DFT results

| formula | case | method | remark | lower estimate of log10 of the relative uptake rate, Cu(111) vs. SiOCH, at T = 150 °C | lower estimate of log10 of the relative uptake rate, Cu(111) vs. SiOCH, at T = 250 °C | lower estimate of log10 of the relative uptake rate, Cu(111) vs. SiOCH, at T = 350 °C | log10(uptake rate on Cu(111) / uptake rate on SiOCH) at 150 °C, upper limit | log10(uptake rate on Cu(111) / uptake rate on SiOCH) at 250 °C, upper limit | log10(uptake rate on Cu(111) / uptake rate on SiOCH) at 350 °C, upper limit |
|---|---|---|---|---|---|---|---|---|---|
| bare Cu(111) vs. methylated a-SiO$_{2}$ as a SiOCH model (2.8 nm⁻² Si-CH$_{3}$, 1.4 nm⁻² OH) | initial uptake of dicarbonyl(cyclopentadienyl)(ethyl)ruthenium with no inhibitor, p$_{precursor}$ = 10 Pa | transition-state theory on r²SCAN+rVV10 (no better than guessing on published processes) | this method missed its lab check on sticking probabilities; first steps on ideal surfaces, not a film's selectivity; one patch of a glass that a learned potential made; the limits are for a further step that takes 1 s or no time; the slab may have a lower form; this approach missed its lab check on selectivity; uptake on Cu(111) may be too low | 10.4 | 5.3 | 3.7 | 15.0 | 12.2 | 10.0 |